{"formula": "SeBr2⁻ + O dissociation channel of electron attachment to an isolated SeOBr2 molecule", "xc": "CCSD(T)//ωB97X-D3(BJ)", "remark": "not checked against measurements", "thermochemical threshold E_th(0 K) [eV]": 1.09}
{"formula": "a-InGaZnO4 at a low density of 4.75 g/cm³", "case": "In atom (bonded to 5 O; 3.96 Å from the defect) at an O vacancy (charge 0; the missing O was bonded to 2 In and 1 Ga; nearest metals Ga at 1.6 Å, In at 1.8 Å, In at 2.4 Å, Ga at 3.4 Å and In at 3.6 Å)", "xc": "r2SCAN meta-GGA", "remark": "not checked against measurements; a learned potential made the glass; with the core hole its sign may differ", "initial-state In 1s core-level binding energy shift relative to the In average in the defect-free film [eV]": 0.01, "In 1s binding energy shift in the initial-state approximation, relative to the same atom without the defect [eV]": -0.03}
{"formula": "the gas-phase dissociation P(OMe) → P + OCH3", "xc": "ωB97M-V//ωB97X-D3(BJ)", "remark": "not checked against measurements", "BDE at 0 K [eV]": 3.31}
{"formula": "the reaction Ru(EtCp)2* → Ru(cyclo[C(CH2CH2)CHCHCHCH])(EtCp)* + H* on Ru(10-11)", "xc": "rev-vdW-DF2", "remark": "this method puts whole depositions too far uphill", "reaction energy E_rxn, non-interacting separate adsorbates [eV]": -2.55}
{"formula": "OH-terminated amorphous SiO2 (4.1 OH nm⁻²)", "case": "reaction O-H* + AlMe2(OiPr) → O-AlMe2* + iPrOH (AlMe2(OiPr) = isopropoxodimethylaluminium) at a full inhibitor layer of acetic acid (bound by AcOH + OH* → C2H3O2* + H2O; 3.4 per nm²), less one molecule per cell,, in-plane cell area 1.45 nm²", "xc": "r2SCAN+rVV10", "remark": "not checked against measurements; one patch of a glass that a learned potential made; the slab has a lower form", "ΔE_TS (vs. separated reactants) [eV]": -0.99, "barrier height measured from the adsorbed state [eV]": 0.46, "final-state energy with products adsorbed, relative to reactants at infinite separation [eV]": -1.90, "ΔE_rxn (separated reactants → separated products) [eV]": -0.87}
{"formula": "Te + Tl system (two neutral atoms in free space)", "case": "zero of energy at infinitely separated atoms, lowest electronic state obtained", "xc": "scalar-relativistic PBE0", "remark": "not checked against measurements; lacks spin-orbit coupling, which matters here", "interatomic potential at 2 Å [eV]": 2.750, "interatomic potential at 2.2 Å [eV]": -0.584, "interatomic potential at 2.4 Å [eV]": -1.933}
{"formula": "α-Al2O3", "sg": "R-3c", "case": "P on Al's site, charge -4", "xc": "r2SCAN meta-GGA", "atoms-in-molecules (AIM) charge of one oxygen atom 1.8 Å from the defect's center [e]": -1.65, "atoms-in-molecules (AIM) charge of one oxygen atom 2.1 Å from the defect's center [e]": -1.62, "atoms-in-molecules (AIM) charge of one aluminum atom 2.2 Å from the defect's center [e]": 2.40, "atoms-in-molecules (AIM) charge of one aluminum atom 2.3 Å from the defect's center [e]": 2.46, "atoms-in-molecules (AIM) charge of one aluminum atom 2.5 Å from the defect's center [e]": 2.51, "atoms-in-molecules (AIM) charge of one oxygen atom 2.6 Å from the defect's center [e]": -1.65}
{"formula": "phosphorus-doped oxide (PSG) with 1 P per 8 Si (Si32P4O74 cell)", "case": "one H2O molecule, one amorphous cell, at its Si7P2O9 ring bottleneck, nearest atom 2.13 Å from the center in the gas-free matrix, minimum penetrant–matrix distance H–O 1.72 Å", "xc": "transition-state theory on r2SCAN+rVV10", "remark": "not checked against measurements; the glass is a bond-switching model; may hold only below about 10^4 Pa; uncertain by an order of magnitude or more; a real film may be far more permeable", "log10 permeability coefficient (mol m⁻¹ s⁻¹ Pa⁻¹) for that cell at 25 °C, dilute gas": -16.3}